Computed values

CaGa2Se2Te2 in Cccm was studied in r²SCAN, where its formation energy equals -0.97 eV/atom.